DFT results

Calculations on the (114) surface plane of nickel aluminum phosphide Ni8Al2P (space group I4/mmm) (treated as non-magnetic) with r2SCAN meta-GGA yield a surface energy σ of 2.18 J/m².
With r²SCAN+rVV10, we obtain for the (100) surface of NiSi3 (space group P21/m) (no spin) a surface energy σ of 1.23 J/m².